First-principles data

According to DFT-r2SCAN, an O atom (neighbours Ga at 1.86 Å (which has 4 O), Zn at 1.98 Å (2 O), Zn at 2.01 Å (5 O), In at 2.30 Å (5 O); 3.09 Å from the defect) at an O vacancy (charge +1; the missing O was bonded to 2 In, 1 Ga and 1 Zn; nearest metals Zn at 1.7 Å, Ga at 1.9 Å, In at 2.3 Å, In at 2.7 Å and Zn at 3.8 Å) in InGaZnO4 (amorphous, low density, 5.53 g/cm³) (remark: not checked against measurements; a learned potential made the glass; this form is never the stable one in HSE06) has an isotropic hyperfine interaction constant of the ¹⁷O nucleus of -37.9 MHz, a smallest-magnitude principal value of the ¹⁷O hyperfine tensor of -26.3 MHz, an oxygen-17 principal hyperfine parameter A of intermediate magnitude of -26.6 MHz and a ¹⁷O hyperfine principal value (largest in magnitude) of -60.9 MHz.